Within B2GP-PLYP-D3(BJ)//ωB97X-D3(BJ), the gas-phase dissociative electron attachment e⁻ + MoCl4(NEtMe) → MoCl4 + NEtMe⁻ (remark: not checked against measurements) is found to have a minimum energy thermochemically required for the reaction at 0 K of 1.55 eV.
dissociative ionization of gaseous RuH(PF3) into Ru(PF3) + H⁺ + 2 e⁻ by electron impact was studied in CCSD(T)//ωB97X-D3(BJ) (remark: not checked against measurements), where its minimum energy thermochemically required for the reaction at 0 K equals 16.52 eV.
Within CCSD(T)//ωB97X-D3(BJ), the gas-phase dissociative electron attachment e⁻ + SiMeI3 → SiMeI2 + I⁻ (remark: not checked against measurements) is found to have a minimum energy thermochemically required for the reaction at 0 K of 0.05 eV.
Within r2SCAN-D4//ωB97X-D3(BJ), the gas-phase dissociative ionization e⁻ + Al(iPr)Cl2 → Al(iPr)Cl⁺ + Cl + 2 e⁻ (remark: not checked against measurements) is found to have a minimum energy thermochemically required for the reaction at 0 K of 11.86 eV.
Within ωB97M-V//ωB97X-D3(BJ), the gas-phase dissociative ionization e⁻ + Mo(NtBu)2Me → Mo(NtBu)Me⁺ + NtBu + 2 e⁻ (remark: not checked against measurements) is found to have a minimum energy thermochemically required for the reaction at 0 K of 11.03 eV.
Within r2SCAN-D4//ωB97X-D3(BJ), dissociative electron capture by gaseous GeBrI to give GeBr⁻ and atomic iodine (remark: not checked against measurements) is found to have a minimum energy thermochemically required for the reaction at 0 K of 1.33 eV.
Within ωB97M-V//ωB97X-D3(BJ), the gas-phase dissociative ionization e⁻ + SiH(NHMe) → SiH⁺ + NHMe + 2 e⁻ (remark: not checked against measurements) is found to have a minimum energy thermochemically required for the reaction at 0 K of 12.08 eV.
Within B2GP-PLYP-D3(BJ)//ωB97X-D3(BJ), the gas-phase dissociative ionization e⁻ + GaMe(dmae) → Ga(dmae) + CH3⁺ + 2 e⁻ (dmae: 2-dimethylaminoethoxo) (remark: not checked against measurements) is found to have a minimum energy thermochemically required for the reaction at 0 K of 10.82 eV.
dissociative ionization of gaseous GaCl2(NSi2H6) into GaCl(NSi2H6) + Cl⁺ + 2 e⁻ by electron impact was studied in r2SCAN-D4//ωB97X-D3(BJ) (remark: not checked against measurements), where its minimum energy thermochemically required for the reaction at 0 K equals 17.24 eV.
dissociative electron capture by gaseous CHFBr2 to give CFBr2⁻ and atomic hydrogen was studied in r2SCAN-D4//ωB97X-D3(BJ) (remark: not checked against measurements), where its minimum energy thermochemically required for the reaction at 0 K equals 1.57 eV.
Within CCSD(T)//ωB97X-D3(BJ), dissociative electron ionisation of isolated BBr2(SH) (products: BBr2, SH⁺, 2 e⁻) (remark: not checked against measurements) is found to have a minimum energy thermochemically required for the reaction at 0 K of 14.77 eV.
Within PBE0-D3(BJ)//ωB97X-D3(BJ), the gas-phase dissociative electron attachment e⁻ + Hf(OMe)3(SMe) → Hf(OMe)3⁻ + SMe (remark: not checked against measurements) is found to have a minimum energy thermochemically required for the reaction at 0 K of 3.50 eV.